Computed values

a Si vacancy near the interface of SiO2 on Si(001) (model 3), 8.8 Å into the Si from interface 2, at a site bonded to 4 Si by r²SCAN (remark: one site in one model; the same calculation in HSE06 missed its lab check) → Hubbard U of the defect level, U_eff, with q = +1 as the middle charge state 0.25 eV
•Si≡N3 defect near the interface of Si3N4 on polar-face Al0.25Ga0.75N, 5.1 Å into amorphous Si3N4 from interface 2 (N face, (000-1), of Al0.25Ga0.75N) by r²SCAN (remark: one site in one model; the same calculation in HSE06 missed its lab check) → Hubbard U of the defect level, U_eff, with q = 0 as the middle charge state 1.43 eV
O interstitial in amorphous InGaZnO4 (cooling rate 3 K/ps), at a site where it rests at charge 0 as a peroxide ion, with O bonded to Ga at 1.89 Å, Zn at 2.01 Å, Ga at 2.27 Å, and O bonded to Ga at 1.96 Å, Zn at 2.26 Å by HSE (remark: a learned potential made the glass; not checked against measurements, and a related check on crystals missed; a single hole may be bound too weakly; one site in one model) → effective correlation energy U 0.07 eV
self-trapped-hole peroxide state (q = +2) in a-In-Ga-Zn-O with In:Ga:Zn = 1:2:1, on atoms no more than a few Å from an O site at the VB top that originally had 1.89 Å, 1.92 Å and 1.94 Å bonds to Zn by r²SCAN (remark: a learned potential made the glass; not checked against measurements, and a related check on crystals missed; a single hole may be bound too weakly; one site in one model; includes a lasting rearrangement of the glass; the holes would rather be in the valence band) → effective correlation energy U -0.01 eV
V_O near the interfaces of a HfO2/SiO2 bilayer on Si(001), interface 4 between the lower (001) face of Si and amorphous SiO2, 1.3 Å into the SiO2, 2 Si nearest neighbours by TASK (remark: one site in one model; the same calculation in HSE06 missed its lab check) → Hubbard U of the defect level, U_eff, with q = +1 as the middle charge state -1.21 eV
oxygen interstitial (O_i) in amorphous In2O3, at a site where it rests at charge 0 as a peroxide ion, with O bonded to In at 2.18 Å, In at 2.49 Å, In at 2.54 Å, and O bonded to In at 2.11 Å, In at 2.36 Å, In at 2.45 Å by HSE06 (relaxed in HSE06) (remark: a learned potential made the glass; not checked against measurements, and a related check on crystals missed; one site in one model) → effective correlation energy U -0.73 eV
an O vacancy near the interface of SiO2 on the polar faces of 4H-SiC, 2.5 Å into the amorphous SiO2 from interface 2, the C face, (000-1), of 4H-SiC against SiO2, at a site bonded to 2 Si by TASK (remark: one site in one model; the same calculation in HSE06 missed its lab check) → Hubbard U of the defect level, U_eff, with q = +1 as the middle charge state -1.00 eV, Hubbard U of the defect level, U_eff, with q = 0 as the middle charge state 4.10 eV, Hubbard U of the defect level, U_eff, with q = -1 as the middle charge state 0.23 eV
one N atom replacing one O atom in amorphous Ga-Zn oxide (Ga:Zn atomic ratio 1:1), O site with Ga–O = 1.91 Å and Zn–O = 1.98, 2.00, 2.02 Å before defect formation by r²SCAN (remark: a learned potential made the glass; not checked against measurements, and a related check on crystals missed; a single hole may be bound too weakly; one site in one model) → effective correlation energy U 0.08 eV
an N vacancy near the interface of Si3N4 on the polar faces of GaN, 5.5 Å into the amorphous Si3N4 from interface 1, the Ga face, (0001), of GaN against Si3N4, at a site bonded to 3 Si by TASK (remark: one site in one model; includes a wider rearrangement of the stack; the defect moves or rebonds away from this site; not converged with the cell's size; the same calculation in HSE06 missed its lab check) → Hubbard U of the defect level, U_eff, with q = 0 as the middle charge state -1.14 eV
N on O's site in amorphous In-Zn oxide (In:Zn = 1:1), at an O site originally bonded to Zn at 1.87 Å, Zn at 1.95 Å, In at 2.03 Å by r²SCAN (remark: a learned potential made the glass; not checked against measurements, and a related check on crystals missed; a single hole may be bound too weakly; one site in one model) → effective correlation energy U 0.62 eV
N on O's site in amorphous In-Ga-Zn oxide (In:Ga:Zn = 4:1:1), at an O site originally bonded to In at 2.08 Å, In at 2.12 Å, In at 2.13 Å by r²SCAN (remark: a learned potential made the glass; not checked against measurements, and a related check on crystals missed; a single hole may be bound too weakly; one site in one model; in a larger cell the conduction band may take its electrons) → effective correlation energy U 1.11 eV
N-vacancy defect near the interface of pseudomorphically strained Al0.25Ga0.75N on GaN(0001), GaN side of interface 2, the N-face (000-1) of GaN facing Al0.25Ga0.75N, 3.6 Å in, 4 Ga neighbours by HSE (remark: one site in one model; this method missed its lab check) → Hubbard U of the defect level, U_eff, with q = +2 as the middle charge state -0.11 eV, Hubbard U of the defect level, U_eff, with q = +1 as the middle charge state 2.66 eV, Hubbard U of the defect level, U_eff, with q = 0 as the middle charge state 0.07 eV